In5Zr8N11 [R-3m, #166]
functional: GGA-PBEsol
net magnetic moment μ: 0.00 Bohr magnetons per atom

LaRuOsSi2 [P4/nmm, #129]
functional: r²SCAN
net magnetic moment μ: 0.00 Bohr magnetons per atom

Ta3Ru4Cu2 [I4/mmm, #139]
functional: r²SCAN
net magnetic moment μ: 0.00 Bohr magnetons per atom

Pb2GeO6 [P42/mnm, #136]
functional: r²SCAN
net magnetic moment μ: 0.00 Bohr magnetons per atom